Relaxed structures from a DFT study of interstitial Na at the perfect screw dislocation in CdTe (F-43m)

They can include metastable forms and reference structures, such as a clean host or a free molecule. Learned potentials proposed many of the starting structures, and made any amorphous part.

The defect in the dipole's cell (Cd288NaTe288, charge +3), relaxed in r2SCAN:
577
Lattice="24.4714 -22.6404 2.3182 23.7863 22.6404 -2.3204 0 0 18.5481" pbc="T T T"
Te 14.297 10.773 -1.068
Cd 16.984 11.663 -0.874
Cd 33.036 11.89 -0.859
Te 17.018 14.508 -0.912
Cd 30.329 8.119 -0.785
Te 27.674 7.123 -0.668
Cd 22.313 7.955 -0.654
Te 30.357 10.944 -0.703
Te 22.334 10.793 -0.632
Cd 24.997 11.782 -0.606
Cd 19.673 15.482 -0.551
Cd 27.657 15.61 -0.49
Te 24.995 14.616 -0.434
Te 19.702 18.32 -0.287
Te 27.603 18.435 -0.184
Cd 22.346 19.34 -0.162
Te 2.284 -0.457 0.278
Cd 4.942 0.529 0.313
Cd 45.112 0.389 0.413
Cd 14.45 -3.309 0.483
Te 10.29 -0.43 0.528
Te 42.423 -0.643 0.6
Te 4.894 3.353 0.572
Cd 7.562 4.294 0.763
Te 7.566 7.133 0.813
Cd 39.756 4.233 0.867
Te 39.743 7.058 1.031
Cd 10.253 8.006 1.083
Cd 36.139 -7.129 1.161
Cd 37.038 0.578 1.188
Te 37.05 3.383 1.201
Cd 12.95 11.706 1.229
Te 36.534 -4.269 1.256
Te 12.941 3.245 1.294
Cd 34.371 8.104 1.317
Cd 11.929 -6.944 1.435
Cd 12.915 0.407 1.403
Te 15.623 6.997 1.372
Te 34.375 10.931 1.436
Cd 15.628 4.151 1.533
Cd 31.644 4.383 1.53
Te 31.684 7.197 1.521
Cd 18.291 7.953 1.549
Te 18.297 10.803 1.497
Te 9.255 -7.918 1.643
Te 34.314 -0.237 1.553
Cd 29.006 11.857 1.63
Te 11.933 -4.112 1.746
Cd 34.141 -2.981 1.727
Te 20.989 3.234 1.716
Te 29.007 3.368 1.713
Te 23.664 7.052 1.669
Cd 26.324 8.037 1.656
Te 26.344 10.869 1.705
Cd 20.978 11.733 1.668
Te 18.334 -0.579 1.834
Cd 23.644 4.22 1.761
Te 20.954 14.576 1.801
Te 29.006 14.686 1.809
Cd 20.986 0.404 1.939
Cd 28.971 0.553 1.893
Cd 23.628 15.548 1.876
Cd 6.476 -3.215 2.01
Te 26.352 -0.472 1.99
Cd 26.228 19.37 2.146
Te 23.56 18.376 2.192
Te 23.84 -4.285 2.435
Te 31.796 -4.233 2.41
Cd 26.469 -3.28 2.407
Cd 18.509 -3.358 2.501
Te 6.276 -0.429 2.615
Cd 0.92 0.484 2.611
Te 46.51 -0.516 2.689
Te 29.36 -7.984 2.84
Cd 23.955 -7.105 2.771
Te 15.861 -4.3 2.808
Cd 23.983 -18.429 2.868
Te 21.296 -8.069 2.857
Cd 32.039 -7.088 2.938
Cd 8.926 0.542 2.851
Te 21.309 -19.42 2.953
Te 23.991 -15.594 2.987
Cd 26.661 -14.625 2.988
Te 26.68 -11.783 2.953
Cd 21.309 -10.899 2.996
Cd 29.348 -10.834 3.03
Cd 41.043 0.363 3.007
Cd 18.642 -14.665 3.126
Cd 15.932 -7.115 3.122
Te 8.914 3.366 3.092
Te 18.637 -11.837 3.174
Te 34.732 -11.778 3.245
Te 41.071 3.206 3.151
Te 40.397 -4.382 3.284
Te 11.595 7.055 3.428
Cd 38.408 8.041 3.375
Cd 13.27 -10.787 3.543
Te 37.462 -8.076 3.496
Te 38.305 -0.432 3.504
Cd 35.711 4.334 3.548
Cd 37.9 -3.222 3.603
Cd 11.592 4.205 3.578
Te 35.715 7.153 3.618
Te 14.279 10.791 3.577
Te 13.264 -7.953 3.709
Cd 40.142 -7.164 3.682
Cd 14.283 7.937 3.671
Te 14.291 -0.659 3.841
Te 33.019 3.453 3.826
Cd 16.944 11.719 3.8
Cd 33.041 11.885 3.778
Te 16.914 14.613 3.833
Cd 32.917 0.656 3.9
Te 16.957 3.191 3.874
Te 19.638 7.007 3.869
Cd 30.334 8.116 3.852
Te 30.362 10.941 3.932
Cd 7.895 -7.001 3.986
Cd 19.62 4.164 4.006
Cd 27.65 4.294 4.033
Te 27.679 7.121 3.968
Cd 22.304 7.976 3.973
Te 22.32 10.817 3.984
Cd 24.989 11.789 4.021
Cd 16.937 0.343 4.106
Te 25.002 3.299 4.085
Cd 19.621 15.508 4.119
Cd 27.644 15.608 4.136
Cd 10.469 -3.167 4.189
Te 30.34 -0.415 4.219
Te 24.976 14.624 4.179
Te 7.824 -4.168 4.291
Cd 42.823 -3.266 4.31
Te 22.356 -0.528 4.277
Cd 24.995 0.475 4.291
Te 19.493 18.356 4.425
Te 27.577 18.433 4.435
Cd 22.206 19.34 4.508
Te 27.847 -4.245 4.733
Cd 22.493 -3.332 4.733
Cd 30.45 -3.199 4.718
Te 19.853 -4.315 4.832
Te 2.261 -0.464 4.909
Cd 4.925 0.516 4.947
Cd 45.145 0.436 5.038
Te 25.322 -8.031 5.099
Cd 27.981 -7.069 5.138
Cd 14.45 -3.307 5.119
Te 25.347 -19.333 5.173
Cd 28.018 -18.362 5.21
Cd 19.946 -7.133 5.171
Te 42.466 -0.58 5.234
Te 10.287 -0.432 5.165
Te 4.885 3.342 5.207
Cd 19.967 -18.462 5.286
Te 28.023 -15.526 5.308
Cd 22.646 -14.666 5.311
Te 22.658 -11.83 5.311
Cd 25.324 -10.868 5.265
Te 33.469 -7.933 5.311
Te 19.973 -15.63 5.429
Cd 30.696 -14.575 5.437
Te 30.723 -11.726 5.363
Te 17.282 -8.064 5.431
Cd 7.553 4.284 5.398
Te 7.559 7.124 5.449
Cd 17.293 -10.891 5.503
Cd 33.405 -10.806 5.537
Cd 39.766 4.235 5.499
Te 39.747 7.061 5.669
Cd 10.245 7.996 5.722
Te 14.608 -11.769 5.834
Cd 36.166 -7.141 5.819
Cd 37.048 0.596 5.859
Te 12.939 3.243 5.929
Te 37.057 3.398 5.854
Cd 12.936 11.682 5.895
Te 36.634 -4.276 5.982
Cd 12.912 0.406 6.039
Te 15.622 6.994 6.007
Cd 34.372 8.1 5.96
Cd 11.932 -6.946 6.071
Te 18.305 10.792 6.114
Te 34.375 10.927 6.076
Te 34.333 -0.248 6.209
Cd 15.626 4.149 6.169
Cd 31.651 4.371 6.156
Te 31.687 7.187 6.156
Cd 18.294 7.941 6.168
Te 9.259 -7.923 6.276
Na 40.651 -4.792 6.337
Te 20.986 3.234 6.33
Te 29.01 3.365 6.348
Te 23.66 7.055 6.288
Cd 26.32 8.038 6.284
Te 26.343 10.871 6.327
Cd 20.979 11.745 6.297
Cd 29.005 11.857 6.259
Te 11.935 -4.114 6.379
Cd 23.64 4.223 6.389
Te 20.962 14.589 6.428
Te 29.006 14.686 6.429
Cd 34.229 -2.991 6.463
Te 18.332 -0.58 6.466
Cd 28.976 0.549 6.525
Cd 23.639 15.554 6.503
Cd 6.454 -3.22 6.638
Te 26.355 -0.472 6.622
Cd 20.983 0.404 6.565
Te 23.539 18.381 6.804
Cd 26.21 19.37 6.765
Cd 26.475 -3.281 7.017
Te 23.845 -4.284 7.062
Te 31.843 -4.225 7.057
Cd 18.507 -3.36 7.135
Te 6.264 -0.435 7.249
Cd 0.916 0.473 7.249
Te 46.496 -0.508 7.326
Cd 23.955 -7.105 7.402
Te 15.861 -4.302 7.443
Cd 24.001 -18.412 7.504
Te 21.297 -8.067 7.492
Te 29.367 -7.978 7.477
Cd 8.916 0.533 7.487
Te 21.323 -19.383 7.587
Te 23.999 -15.58 7.624
Cd 26.67 -14.617 7.625
Te 26.686 -11.776 7.59
Cd 21.311 -10.898 7.63
Cd 32.046 -7.085 7.583
Cd 41.095 0.386 7.64
Cd 29.354 -10.828 7.668
Te 8.906 3.357 7.727
Cd 18.645 -14.664 7.761
Te 18.638 -11.835 7.81
Cd 15.932 -7.117 7.758
Te 41.076 3.22 7.793
Te 34.719 -11.789 7.89
Cd 38.41 8.037 8.015
Te 38.355 -0.458 8.136
Te 11.589 7.04 8.065
Cd 13.27 -10.789 8.182
Te 37.445 -8.101 8.18
Cd 11.585 4.192 8.216
Cd 35.713 4.332 8.202
Te 14.296 10.76 8.221
Te 13.264 -7.956 8.346
Te 35.715 7.151 8.263
Cd 14.279 7.911 8.314
Cd 37.922 -3.233 8.355
Cd 33.037 11.886 8.413
Te 14.288 -0.665 8.476
Cd 32.921 0.66 8.545
Te 16.955 3.18 8.507
Te 33.017 3.455 8.463
Te 19.648 6.975 8.479
Cd 30.329 8.116 8.48
Cd 16.994 11.601 8.479
Cd 40.125 -7.272 8.615
Cd 7.896 -7.003 8.615
Cd 19.624 4.135 8.631
Te 27.673 7.121 8.599
Cd 22.305 7.964 8.6
Te 22.332 10.805 8.599
Te 30.357 10.942 8.564
Cd 24.997 11.787 8.649
Te 17.043 14.441 8.576
Cd 16.934 0.333 8.742
Te 24.996 3.299 8.714
Cd 27.644 4.294 8.662
Cd 10.468 -3.171 8.819
Te 24.999 14.622 8.795
Cd 19.68 15.484 8.793
Cd 27.664 15.609 8.763
Te 7.822 -4.17 8.911
Te 22.352 -0.527 8.907
Te 30.339 -0.41 8.856
Cd 24.991 0.475 8.92
Te 27.594 18.436 9.04
Te 19.605 18.318 9.138
Cd 42.718 -3.339 9.173
Cd 22.265 19.332 9.171
Cd 30.423 -3.197 9.329
Te 40.176 -4.537 9.369
Te 27.826 -4.249 9.355
Cd 22.491 -3.332 9.357
Te 19.851 -4.317 9.465
Te 2.258 -0.465 9.548
Cd 4.922 0.513 9.585
Te 25.314 -8.031 9.733
Cd 45.158 0.434 9.687
Te 25.344 -19.341 9.812
Cd 28.015 -18.369 9.847
Cd 19.946 -7.134 9.806
Cd 27.972 -7.071 9.768
Cd 14.45 -3.312 9.755
Te 10.281 -0.439 9.8
Te 4.885 3.34 9.844
Cd 19.976 -18.455 9.929
Te 28.021 -15.532 9.945
Cd 22.648 -14.663 9.948
Te 22.655 -11.828 9.947
Cd 25.321 -10.868 9.9
Te 42.487 -0.579 9.877
Te 30.718 -11.732 10.003
Te 33.454 -7.94 9.959
Cd 7.553 4.284 10.034
Te 19.974 -15.623 10.067
Cd 30.693 -14.581 10.075
Cd 17.292 -10.893 10.14
Te 17.281 -8.065 10.069
Cd 39.763 4.224 10.147
Te 7.562 7.123 10.086
Cd 33.398 -10.811 10.182
Te 39.744 7.051 10.309
Cd 10.249 7.998 10.357
Te 14.608 -11.772 10.473
Cd 36.137 -7.106 10.472
Cd 37.071 0.539 10.503
Te 37.062 3.353 10.492
Cd 12.956 11.699 10.518
Te 12.932 3.229 10.566
Te 15.622 6.963 10.646
Cd 34.366 8.107 10.597
Cd 11.93 -6.949 10.707
Te 36.477 -4.25 10.675
Cd 12.907 0.393 10.676
Te 34.371 10.934 10.714
Cd 15.622 4.121 10.808
Cd 31.637 4.383 10.782
Te 31.679 7.198 10.789
Cd 18.319 7.827 10.812
Te 18.371 10.661 10.761
Te 9.255 -7.921 10.909
Te 34.327 -0.233 10.859
Te 23.657 7.05 10.922
Cd 26.317 8.037 10.919
Cd 21.013 11.693 10.937
Cd 29.005 11.858 10.895
Te 11.933 -4.116 11.012
Te 20.984 3.229 10.969
Te 29.001 3.368 10.982
Cd 23.638 4.217 11.025
Te 26.342 10.87 10.961
Te 18.331 -0.584 11.102
Te 21.05 14.532 11.063
Te 29.01 14.689 11.065
Cd 23.703 15.545 11.142
Cd 34.091 -2.965 11.154
Cd 20.983 0.399 11.201
Cd 28.966 0.551 11.159
Cd 6.469 -3.217 11.261
Te 26.346 -0.469 11.256
Te 23.643 18.372 11.431
Cd 26.293 19.383 11.394
Cd 26.456 -3.28 11.64
Te 23.829 -4.285 11.694
Te 31.733 -4.238 11.705
Cd 18.508 -3.364 11.771
Te 6.265 -0.435 11.886
Cd 0.924 0.476 11.895
Cd 23.951 -7.105 12.039
Te 46.512 -0.512 11.974
Cd 24.002 -18.414 12.142
Te 21.293 -8.069 12.129
Te 29.337 -7.99 12.113
Te 15.86 -4.304 12.081
Cd 8.916 0.531 12.123
Te 21.325 -19.384 12.23
Te 26.674 -11.783 12.227
Cd 32.01 -7.09 12.211
Te 23.996 -15.583 12.261
Cd 26.666 -14.622 12.26
Cd 21.307 -10.899 12.267
Cd 29.341 -10.839 12.303
Cd 41.136 0.362 12.261
Cd 18.642 -14.667 12.401
Te 18.635 -11.839 12.448
Cd 15.93 -7.119 12.395
Te 41.075 3.199 12.438
Te 8.903 3.355 12.365
Te 34.736 -11.785 12.524
Te 11.583 7.032 12.701
Cd 38.408 8.039 12.65
Cd 13.267 -10.788 12.819
Te 37.48 -8.078 12.803
Te 38.393 -0.511 12.783
Cd 35.709 4.332 12.817
Te 14.291 10.74 12.848
Cd 11.583 4.184 12.853
Te 35.714 7.151 12.893
Cd 14.274 7.892 12.945
Te 13.261 -7.954 12.985
Cd 37.831 -3.258 13.011
Te 14.288 -0.669 13.115
Te 33.004 3.488 13.095
Cd 30.324 8.121 13.119
Cd 17.016 11.459 13.084
Cd 33.031 11.892 13.052
Te 17.146 14.293 13.114
Cd 40.192 -7.36 13.229
Cd 32.895 0.699 13.169
Te 16.956 3.17 13.15
Te 19.657 6.948 13.155
Te 27.668 7.124 13.238
Cd 22.313 7.943 13.247
Te 30.351 10.947 13.205
Cd 7.9 -7 13.252
Cd 19.63 4.112 13.285
Cd 27.641 4.297 13.3
Te 22.349 10.782 13.256
Cd 25.009 11.777 13.294
Cd 16.936 0.325 13.381
Te 24.993 3.3 13.354
Cd 19.743 15.421 13.4
Cd 27.681 15.61 13.409
Te 7.829 -4.165 13.542
Cd 10.475 -3.17 13.454
Te 22.349 -0.525 13.549
Te 30.326 -0.402 13.492
Te 25.022 14.612 13.452
Cd 24.989 0.474 13.56
Te 19.788 18.259 13.736
Te 27.628 18.437 13.689
Cd 42.933 -3.307 13.832
Cd 22.411 19.351 13.791
Te 27.768 -4.256 13.996
Cd 22.492 -3.331 14
Cd 30.347 -3.19 13.973
Te 40.289 -4.528 14.117
Te 19.852 -4.317 14.105
Te 2.273 -0.46 14.19
Cd 4.934 0.522 14.226
Cd 45.169 0.432 14.331
Te 25.303 -8.037 14.373
Cd 19.945 -7.134 14.445
Cd 27.961 -7.077 14.411
Cd 14.449 -3.314 14.394
Te 10.285 -0.436 14.436
Te 25.346 -19.339 14.451
Cd 28.017 -18.371 14.485
Cd 25.315 -10.873 14.539
Te 42.492 -0.586 14.533
Te 4.887 3.346 14.484
Cd 19.97 -18.462 14.568
Te 28.016 -15.535 14.582
Cd 22.644 -14.668 14.586
Te 22.649 -11.833 14.585
Te 30.703 -11.744 14.638
Te 33.412 -7.971 14.579
Te 19.97 -15.63 14.706
Cd 30.688 -14.591 14.711
Te 17.28 -8.065 14.706
Cd 7.556 4.285 14.674
Te 7.56 7.123 14.724
Cd 17.291 -10.893 14.778
Cd 33.384 -10.84 14.811
Cd 39.759 4.226 14.78
Te 39.743 7.052 14.944
Cd 10.247 7.991 14.995
Te 14.607 -11.771 15.109
Cd 36.091 -7.174 15.078
Cd 37.079 0.558 15.108
Te 37.054 3.365 15.112
Cd 12.945 11.676 15.145
Te 36.251 -4.285 15.159
Te 12.934 3.232 15.204
Cd 34.365 8.108 15.227
Cd 11.927 -6.946 15.346
Cd 12.91 0.396 15.314
Te 15.621 6.968 15.285
Te 34.371 10.934 15.348
Cd 15.624 4.127 15.445
Cd 31.634 4.39 15.429
Te 31.677 7.204 15.427
Te 18.364 10.671 15.431
Te 34.315 -0.175 15.479
Cd 18.316 7.836 15.473
Cd 29.004 11.859 15.541
Te 9.251 -7.916 15.552
Te 20.986 3.229 15.628
Te 28.999 3.372 15.621
Te 23.661 7.048 15.576
Cd 26.32 8.036 15.565
Te 26.342 10.87 15.616
Cd 21.016 11.681 15.579
Te 11.93 -4.114 15.654
Cd 33.939 -2.878 15.679
Te 18.334 -0.583 15.745
Cd 23.642 4.215 15.67
Te 21.049 14.519 15.722
Te 29.007 14.69 15.722
Cd 20.986 0.399 15.849
Cd 28.961 0.556 15.8
Cd 23.7 15.536 15.785
Cd 6.498 -3.211 15.903
Te 26.343 -0.47 15.897
Cd 26.329 19.386 16.043
Te 23.687 18.363 16.085
Te 23.825 -4.286 16.341
Te 31.677 -4.25 16.333
Cd 26.452 -3.279 16.305
Cd 18.51 -3.363 16.412
Te 6.279 -0.429 16.524
Cd 0.933 0.484 16.536
Te 46.522 -0.516 16.616
Cd 23.949 -7.106 16.681
Te 15.861 -4.302 16.719
Cd 24.001 -18.414 16.78
Te 21.291 -8.071 16.769
Te 29.339 -7.989 16.753
Cd 8.927 0.542 16.762
Te 21.324 -19.387 16.869
Te 23.994 -15.584 16.899
Cd 26.665 -14.623 16.898
Te 26.673 -11.783 16.864
Cd 21.306 -10.901 16.907
Cd 29.34 -10.838 16.942
Cd 32.019 -7.099 16.855
Te 40.245 -4.488 16.933
Cd 41.071 0.359 16.9
Cd 18.641 -14.669 17.039
Cd 15.93 -7.117 17.033
Te 8.912 3.365 17.003
Te 18.635 -11.841 17.086
Te 41.064 3.196 17.071
Te 34.724 -11.795 17.156
Te 11.594 7.048 17.339
Cd 38.407 8.041 17.285
Te 37.441 -8.104 17.401
Cd 37.683 -3.253 17.393
Te 38.327 -0.5 17.411
Cd 35.708 4.335 17.449
Cd 13.267 -10.787 17.454
Cd 11.592 4.2 17.49
Te 35.714 7.154 17.524
Te 13.261 -7.953 17.621
Cd 40.156 -7.343 17.585
Cd 14.284 7.924 17.58
Te 33.005 3.487 17.737
Te 14.29 -0.663 17.754
Cd 32.889 0.699 17.82
Te 16.957 3.181 17.79
Te 19.65 6.975 17.819
Cd 7.896 -6.997 17.898
Cd 19.625 4.136 17.934
Cd 27.646 4.296 17.944
Cd 16.938 0.335 18.02
Te 24.999 3.299 17.998
Cd 10.472 -3.166 18.1
Te 30.324 -0.407 18.129
Te 7.826 -4.163 18.199
Te 22.354 -0.526 18.193
Cd 24.993 0.474 18.205
Cd 42.875 -3.314 18.271
Te 27.792 -4.251 18.649
Cd 22.494 -3.331 18.648
Cd 30.379 -3.191 18.645
Te 19.853 -4.315 18.746
Te 25.31 -8.036 19.011
Te 25.348 -19.333 19.089
Cd 28.019 -18.363 19.124
Cd 19.946 -7.133 19.084
Cd 27.967 -7.074 19.053
Cd 19.963 -18.47 19.206
Te 28.02 -15.528 19.22
Cd 22.642 -14.67 19.224
Te 22.651 -11.835 19.223
Cd 25.317 -10.873 19.178
Te 33.452 -7.947 19.214
Te 19.969 -15.637 19.344
Cd 30.693 -14.579 19.348
Te 30.716 -11.732 19.274
Te 17.281 -8.064 19.343
Cd 17.292 -10.891 19.415
Cd 33.398 -10.818 19.445
Te 14.607 -11.769 19.744
